Simulation summary

[r2SCAN meta-GGA] BaCu2Sb2 in I4/mmm, (116) surface: adsorption energy of whole H2O in r2SCAN = -0.74 eV
[r2SCAN meta-GGA] Be in P63/mmc, (10-10) surface: adsorption energy of whole H2O in r2SCAN = -0.53 eV
[r2SCAN meta-GGA] Pd3Tl2S2 in R-3m, (0001) surface: adsorption energy of whole H2O in r2SCAN = -0.49 eV
[r2SCAN meta-GGA] (010) ZrGa2 surface in Cmmm: adsorption energy of whole H2O in r2SCAN = -0.79 eV
[r2SCAN meta-GGA] (01-12) Sc3AsTe2 surface in R-3m: adsorption energy of whole H2O in r2SCAN = -0.93 eV
[r2SCAN meta-GGA] (001) orthorhombic Ti2NbAl surface: adsorption energy of whole H2O in r2SCAN = -0.89 eV
[r2SCAN meta-GGA] (0001) rhombohedral Th2Fe7 surface: adsorption energy of whole H2O in r2SCAN = -0.71 eV
[r2SCAN meta-GGA] YFe2Ge2 in I4/mmm, (103) surface: adsorption energy of whole H2O in r2SCAN = -0.82 eV
[r2SCAN meta-GGA] Sc2CoIn in P4/mmm, (001) surface: adsorption energy of whole H2O in r2SCAN = -0.83 eV